Rb3MoF8 (Cmc21) by r2SCAN+U → volume per atom 17 Å^3/atom
In4BiTe2 (C2/m) by r2SCAN+rVV10 → volume per atom 33 Å^3/atom
GaCr2O6 (#136) by r2SCAN+U → volume per atom 10 Å^3/atom
Cs3Rb3BaI8 (#166) by r2SCAN+rVV10 → volume per atom 56 Å^3/atom